{"compound": "CsRb4CuP2 (cesium rubidium copper phosphide)", "space_group": "P63/mmc", "method": "r2SCAN+rVV10", "average Bader volume of Cs [Å^3]": 37.0, "average Bader volume of Rb [Å^3]": 31.8, "average Bader volume of Cu [Å^3]": 23.1, "average Bader volume of P [Å^3]": 46.1}
{"compound": "Sc3Pt2AuIn3 intermetallic", "space_group": "P-62m", "method": "r2SCAN", "interband ε_2 at 0.5 eV": 16, "interband ε_2 at 0.75 eV": 10, "interband ε_2 at 1 eV": 11, "interband ε_2 at 1.25 eV": 31, "interband ε_2 at 1.5 eV": 34, "interband ε_2 at 2 eV": 28}
{"compound": "La3BiTe3", "space_group": "R-3", "method": "r2SCAN+rVV10", "energy separation between the two highest valence bands [eV]": 0.00}
{"compound": "Fr3Mn2Cl7 (francium manganese chloride)", "space_group": "I4/mmm", "method": "r2SCAN+U+rVV10", "Mn–Cl nearest-neighbor distance [Å]": 2.51, "Fr–Cl nearest-neighbor distance [Å]": 3.55}
{"compound": "Li4MnSi2O7", "space_group": "Cc", "method": "r2SCAN+U shifted to the HSE06 gap", "photon energy hν at the 1 per micron onset of direct absorption [eV]": 5.53, "theoretical absorption onset energy minus bandgap [eV]": 0.47, "photon energy hν at the 10 per micron onset of direct absorption [eV]": 7.56, "direct optical absorption coefficient α at λ = 589 nm [per μm]": 0.00, "theoretical maximum power conversion efficiency of a 0.5 μm thick solar cell from direct absorption [%]": 0.0}
{"compound": "BaTiSe3 (barium titanium selenide)", "space_group": "Cc", "method": "r2SCAN+rVV10 shifted to the HSE06 gap", "theoretical absorption onset energy minus bandgap [eV]": 0.35, "photon energy hν at the 10 per micron onset of direct absorption [eV]": 1.28, "direct optical absorption coefficient α at λ = 589 nm [per μm]": 28, "theoretical maximum power conversion efficiency of a 0.5 μm thick solar cell from direct absorption [%]": 15.4}
{"compound": "I4K10O3", "space_group": "I4/mmm", "method": "r2SCAN+rVV10", "mean atoms-in-molecules (AIM) charge on K [e]": 0.79, "mean atoms-in-molecules (AIM) charge on O [e]": -1.52, "mean atoms-in-molecules (AIM) charge on I [e]": -0.82}
{"compound": "Ag2IrF8 (silver iridium fluoride)", "space_group": "C2/m", "method": "r2SCAN+rVV10", "worst-axis resistivity scaling figure of merit ρ_0 × λ [×10⁻¹⁶ Ω m²]": 323, "spin polarization P of the electric current [%]": -100}
{"compound": "Hg2(H4TeO6)(H6TeO6)·2H2O", "space_group": "P-1", "method": "r2SCAN+rVV10 shifted to the HSE06 gap", "RI (long-wavelength limit)": 1.76, "optical permittivity ε_opt": 3.09, "589 nm refractive index": 1.79, "long-wavelength birefringence": 0.158, "birefringence at 589 nm": 0.187, "Abbe number": 28}
{"compound": "KNa2In3I6 (potassium sodium indium iodide)", "space_group": "C2/m", "method": "r2SCAN+rVV10", "hull distance [meV/atom]": 49, "cohesive energy of the solid [eV/atom]": 2.64, "density ρ [g/cc]": 4.24, "formation energy with SOC [eV/atom]": -0.969}
{"compound": "Sc3AlSi2", "space_group": "Immm", "method": "r2SCAN", "formation energy per atom [eV/atom]": -0.72}
{"compound": "Ta2Rh2Au intermetallic", "space_group": "P4/mbm", "method": "r2SCAN", "density of electronic states at ε_F [per eV per atom]": 0.69}
{"compound": "Zr5Rh2In4 intermetallic", "space_group": "Pbam", "method": "r2SCAN", "R(450 nm) [%]": 51, "R(550 nm) [%]": 54, "R(633 nm) [%]": 56, "R(650 nm) [%]": 57}
{"compound": "AsSSe2Th4", "space_group": "P2/m", "method": "r2SCAN+rVV10", "formation energy per atom [eV/atom]": -1.80}
{"compound": "BaMg8Al4", "space_group": "I4/mmm", "method": "r2SCAN", "volume-normalised absorption cross-section of a small spherical particle in water over 400–700 nm [μm²/μm³]": 9.3, "volume-normalised absorption cross-section of a small spherical particle in water over 700–1350 nm [μm²/μm³]": 2.5}
{"compound": "Ca3In11 intermetallic", "space_group": "Immm", "method": "r2SCAN", "remark": "metallic, and in good metals electrons carry most of the heat", "bulk-to-shear modulus ratio": 4.61, "speed of sound (longitudinal) [km/s]": 3.00, "sound velocity v_T (shear mode) [km/s]": 1.23, "Debye velocity [km/s]": 1.39, "Debye characteristic temperature [K]": 138, "minimum lattice thermal conductivity [W/(m·K)]": 0.34}
{"compound": "Zr5TiPd4 intermetallic", "space_group": "P4/mmm", "method": "r2SCAN", "elastic constant C11 [GPa]": 163, "elastic constant C12 [GPa]": 103, "elastic constant C13 [GPa]": 119, "elastic constant C33 [GPa]": 168, "elastic constant C44 [GPa]": 44.8, "elastic constant C66 [GPa]": 37.8}
{"compound": "Ba6In2O", "space_group": "Fm-3m", "method": "r2SCAN", "magnetic moment per atom [μB/atom]": 0.05}
{"compound": "Ca2CuAl4Ge2 (calcium copper aluminum germanide)", "space_group": "I4/mmm", "method": "r2SCAN", "volume per atom [Å³/atom]": 19.4}
{"compound": "Ru2FeGa intermetallic", "space_group": "Fm-3m", "method": "r2SCAN", "interband ε_2 at 0.5 eV": 45, "interband ε_2 at 0.75 eV": 32, "interband ε_2 at 1 eV": 29, "interband ε_2 at 1.25 eV": 32, "interband ε_2 at 1.5 eV": 38, "interband ε_2 at 2 eV": 33}
{"compound": "LaTaN3 (lanthanum tantalum nitride)", "space_group": "Cm", "method": "r2SCAN", "E_coh with spin-orbit coupling [eV/atom]": 6.51}
{"compound": "Rb2LaMg3F12", "space_group": "R-3m", "method": "r2SCAN", "volume per atom [Å³/atom]": 14.7}
{"compound": "Cs2RbCa2Cl7 (cesium rubidium calcium chloride)", "space_group": "I4/mmm", "method": "r2SCAN+rVV10", "volume per atom [Å³/atom]": 32.7}
{"compound": "Na3Li3MgCl8 (sodium lithium magnesium chloride)", "space_group": "R-3m", "method": "r2SCAN", "ab-plane hole mass [m_0]": 2.3, "hole mass parallel to the c-axis [m_0]": 10}